First-principles data

Formula, Space group, Theory, Average electron effective mass [m₀]
Ba2ZrSnO6, "P4/mmm, tetragonal", PBEsol, 0.40